Relaxed structures from a DFT study of hexafluoroacetylacetone (enol) adsorbed on bare monoclinic HfO2(001)

They can include metastable forms and reference structures, such as a clean host or a free molecule. Learned potentials proposed many of the starting structures, and made any amorphous part.

A slab (C5F6H2Hf32O66), relaxed in r2SCAN+rVV10 with the first 24 atoms held:
111
Lattice="10.179 0 0 0 10.3684 0 0 0 31" pbc="T T F"
O 4.043 3.686 5
O 9.132 3.686 5
O 4.043 8.87 5
O 9.132 8.87 5
O 1.29 1.035 5.263
O 6.38 1.035 5.263
O 1.29 6.219 5.263
O 6.38 6.219 5.263
Hf 2.806 4.949 5.895
Hf 7.896 4.949 5.895
Hf 2.806 10.133 5.895
Hf 7.896 10.133 5.895
Hf 0.106 2.399 6.099
Hf 5.196 2.399 6.099
Hf 0.106 7.583 6.099
Hf 5.196 7.583 6.099
O 1.55 3.67 6.667
O 6.64 3.67 6.667
O 1.55 8.854 6.667
O 6.64 8.854 6.667
O 3.633 1.3 6.998
O 8.723 1.3 6.998
O 3.633 6.484 6.998
O 8.723 6.484 6.998
O 3.925 3.973 7.585
O 9.018 3.961 7.601
O 3.924 9.145 7.594
O 9.012 9.151 7.587
O 0.885 1.589 7.961
O 5.963 1.6 7.979
O 0.877 6.77 7.996
O 5.96 6.791 7.994
Hf 2.471 2.804 8.461
Hf 7.553 2.81 8.478
Hf 2.458 8.004 8.477
Hf 7.552 8 8.47
Hf 4.756 0.228 8.813
Hf 9.823 0.255 8.799
Hf 4.737 5.427 8.822
Hf 9.843 5.405 8.832
O 1.202 4.119 9.338
O 6.345 4.212 9.273
O 6.316 9.341 9.309
O 1.208 9.363 9.293
O 3.212 1.315 9.711
O 8.27 1.295 9.7
O 3.19 6.509 9.73
O 8.288 6.499 9.741
O 3.6 3.864 10.16
O 8.706 3.859 10.226
O 3.553 9.043 10.209
O 8.67 9.042 10.199
O 5.581 1.015 10.61
O 0.498 1.077 10.596
O 0.452 6.171 10.675
O 5.538 6.19 10.685
Hf 2.046 4.912 11.134
Hf 7.149 4.958 11.102
Hf 2.016 10.141 11.098
Hf 7.159 10.178 11.109
Hf 4.368 2.393 11.422
Hf 9.521 2.436 11.523
Hf 4.276 7.546 11.491
Hf 9.38 7.549 11.455
O 6.02 3.518 11.855
O 0.768 8.79 11.936
O 5.788 8.913 11.98
O 0.864 3.65 12.154
O 2.889 1.226 12.315
O 8.006 1.308 12.318
O 2.819 6.356 12.352
O 7.82 6.491 12.375
O 3.298 3.816 12.8
O 3.108 9.014 12.902
O 8.192 9.143 12.881
O 8.309 3.977 12.972
O 0.279 1.419 13.219
O 5.265 1.546 13.243
O 0.007 6.741 13.291
O 5.094 6.815 13.358
Hf 6.769 2.778 13.775
Hf 1.503 7.993 13.813
Hf 6.582 8.072 13.796
Hf 4.121 0.101 13.932
Hf 1.901 2.524 13.869
Hf 9.105 0.249 14.015
Hf 3.933 5.317 14.055
Hf 8.779 5.641 14.119
O 5.665 4.261 14.481
O 0.33 9.291 14.705
O 5.516 9.364 14.799
O 2.816 1.105 14.939
O 7.836 1.452 14.909
O 2.459 6.566 14.921
O 7.669 6.924 15.004
O 0.407 3.149 15.166
O 2.948 3.862 15.309
H 1.198 5.825 15.395
O 0.249 5.401 15.572
F 8.183 4.215 15.915
C 0.359 4.056 16.161
C 2.716 3.959 16.619
C 9.186 3.919 16.884
F 4.63 5.221 17.008
C 1.493 4.035 17.136
F 8.941 2.713 17.326
F 4.809 3.071 17.26
C 3.977 4.102 17.429
F 9.004 4.798 17.853
H 1.326 4.153 18.196
F 3.738 4.241 18.733

A slab (C5F6H2Hf32O66), relaxed in r2SCAN+rVV10 with the first 24 atoms held:
111
Lattice="10.179 0 0 0 10.3684 0 0 0 31" pbc="T T F"
O 4.043 3.686 5
O 9.132 3.686 5
O 4.043 8.87 5
O 9.132 8.87 5
O 1.29 1.035 5.263
O 6.38 1.035 5.263
O 1.29 6.219 5.263
O 6.38 6.219 5.263
Hf 2.806 4.949 5.895
Hf 7.896 4.949 5.895
Hf 2.806 10.133 5.895
Hf 7.896 10.133 5.895
Hf 0.106 2.399 6.099
Hf 5.196 2.399 6.099
Hf 0.106 7.583 6.099
Hf 5.196 7.583 6.099
O 1.55 3.67 6.667
O 6.64 3.67 6.667
O 1.55 8.854 6.667
O 6.64 8.854 6.667
O 3.633 1.3 6.998
O 8.723 1.3 6.998
O 3.633 6.484 6.998
O 8.723 6.484 6.998
O 3.923 3.968 7.599
O 9.012 3.963 7.595
O 3.928 9.147 7.58
O 9.008 9.15 7.595
O 0.878 1.589 7.982
O 5.976 1.575 7.981
O 0.884 6.772 7.971
O 5.979 6.761 7.961
Hf 2.461 2.812 8.473
Hf 7.548 2.809 8.472
Hf 2.463 8.004 8.468
Hf 7.564 7.972 8.473
Hf 4.753 0.219 8.821
Hf 9.829 0.238 8.821
Hf 4.754 5.429 8.81
Hf 9.844 5.421 8.809
O 1.208 4.143 9.32
O 6.302 4.159 9.306
O 1.206 9.348 9.313
O 6.278 9.276 9.355
O 3.194 1.3 9.721
O 8.252 1.294 9.731
O 3.227 6.509 9.7
O 8.308 6.478 9.696
O 3.559 3.837 10.214
O 8.651 3.833 10.206
O 8.685 9.033 10.194
O 3.585 9.052 10.154
O 0.445 1.04 10.643
O 5.537 1.006 10.648
O 0.525 6.239 10.613
O 5.635 6.261 10.62
Hf 2.033 4.935 11.125
Hf 7.127 4.931 11.108
Hf 7.136 10.111 11.118
Hf 2.068 10.185 11.101
Hf 4.345 7.593 11.432
Hf 4.268 2.338 11.488
Hf 9.345 2.343 11.492
Hf 9.53 7.62 11.48
O 5.827 3.614 11.952
O 0.662 3.718 12.038
O 0.866 8.881 12.017
O 5.746 9.037 12.171
O 7.877 1.182 12.344
O 2.661 1.349 12.331
O 2.998 6.343 12.258
O 8.053 6.401 12.29
O 3.271 8.987 12.777
O 8.277 9.006 12.847
O 3.106 3.887 12.928
O 8.182 3.856 12.913
O 5.123 1.463 13.3
O 10.178 1.533 13.315
O 5.332 6.723 13.277
O 0.3 6.756 13.27
Hf 1.593 2.705 13.737
Hf 6.526 2.864 13.848
Hf 7.058 7.599 13.825
Hf 9.365 5.245 13.905
Hf 1.626 8.223 13.942
Hf 4.714 9.98 13.889
Hf 3.938 5.491 13.992
Hf 8.883 0.277 14.128
O 0.527 4.056 14.745
O 5.347 4.194 14.711
O 0.14 9.291 14.66
O 6.175 9.079 14.821
O 7.568 1.567 14.909
O 8.088 6.325 14.934
O 2.749 6.777 14.886
O 2.992 9.859 15.102
O 2.161 1.633 15.365
F 4.903 1.046 15.909
C 2.594 0.493 16.019
H 0.407 1.781 15.983
O 9.879 1.156 16.246
C 3.871 0.867 16.816
F 8.437 9.462 16.929
C 0.31 0.198 17.003
C 1.6 10.27 16.986
F 3.753 1.993 17.496
H 1.958 9.464 17.611
F 4.267 10.268 17.636
C 9.447 9.805 17.773
F 9.93 8.69 18.316
F 8.9 0.176 18.745

A slab (C5F6H2Hf32O66), relaxed in r2SCAN+rVV10 with the first 24 atoms held:
111
Lattice="10.179 0 0 0 10.3684 0 0 0 31" pbc="T T F"
O 4.043 3.686 5
O 9.132 3.686 5
O 4.043 8.87 5
O 9.132 8.87 5
O 1.29 1.035 5.263
O 6.38 1.035 5.263
O 1.29 6.219 5.263
O 6.38 6.219 5.263
Hf 2.806 4.949 5.895
Hf 7.896 4.949 5.895
Hf 2.806 10.133 5.895
Hf 7.896 10.133 5.895
Hf 0.106 2.399 6.099
Hf 5.196 2.399 6.099
Hf 0.106 7.583 6.099
Hf 5.196 7.583 6.099
O 1.55 3.67 6.667
O 6.64 3.67 6.667
O 1.55 8.854 6.667
O 6.64 8.854 6.667
O 3.633 1.3 6.998
O 8.723 1.3 6.998
O 3.633 6.484 6.998
O 8.723 6.484 6.998
O 3.923 3.965 7.59
O 9.015 3.966 7.59
O 3.922 9.148 7.588
O 9.017 9.152 7.589
O 0.875 1.593 7.978
O 5.97 1.587 7.955
O 0.878 6.776 7.995
O 5.967 6.774 7.993
Hf 2.469 2.799 8.472
Hf 7.563 2.786 8.463
Hf 2.463 8.003 8.474
Hf 7.557 7.998 8.471
Hf 4.746 0.243 8.804
Hf 9.833 0.24 8.818
Hf 4.748 5.412 8.819
Hf 9.837 5.413 8.823
O 6.31 4.145 9.303
O 1.219 4.152 9.319
O 1.208 9.341 9.318
O 6.304 9.342 9.297
O 3.194 1.292 9.697
O 8.273 1.273 9.679
O 3.179 6.488 9.743
O 8.273 6.481 9.736
O 3.616 3.864 10.181
O 8.712 3.851 10.18
O 3.552 9.015 10.192
O 8.65 9.006 10.188
O 0.501 1.052 10.642
O 5.614 1.071 10.573
O 0.44 6.187 10.681
O 5.521 6.167 10.673
Hf 7.151 4.946 11.087
Hf 2.078 4.983 11.096
Hf 2.041 10.135 11.1
Hf 7.14 10.154 11.076
Hf 4.46 2.465 11.466
Hf 9.567 2.507 11.504
Hf 4.258 7.521 11.5
Hf 9.34 7.527 11.507
O 5.746 8.903 11.94
O 6.078 3.572 12.029
O 0.654 8.89 11.992
O 1.005 3.619 12.051
O 2.953 1.278 12.289
O 8.082 1.272 12.274
O 2.695 6.433 12.408
O 7.768 6.436 12.356
O 3.062 9.078 12.849
O 8.157 9.085 12.822
O 8.504 3.841 12.886
O 3.475 3.852 12.914
O 5.397 1.443 13.185
O 0.291 1.59 13.344
O 5.049 6.754 13.324
O 10.153 6.684 13.375
Hf 7.053 2.49 13.723
Hf 2.013 2.578 13.737
Hf 1.476 7.972 13.81
Hf 6.514 8.063 13.772
Hf 4.117 0.119 13.924
Hf 9.273 0.097 13.896
Hf 8.661 5.563 14.19
Hf 3.69 5.547 14.277
O 0.42 9.312 14.769
O 5.452 9.347 14.789
O 8.028 1.203 14.884
O 2.903 1.266 14.917
O 6.989 4.23 14.876
O 7.668 7.041 14.944
O 1.971 4.252 14.951
O 2.624 6.978 15.048
F 5.516 2.284 15.601
H 1.449 4.51 15.722
O 5.032 5.085 15.673
C 6.229 4.511 16.037
O 9.247 5.045 16.054
C 5.874 3.127 16.669
C 7.06 5.229 17.071
C 8.399 5.337 17.054
F 6.883 2.529 17.273
F 4.836 3.17 17.477
F 9.746 7.093 17.841
H 6.529 5.554 17.955
C 9.141 5.952 18.219
F 10.108 5.119 18.65
F 8.349 6.234 19.259
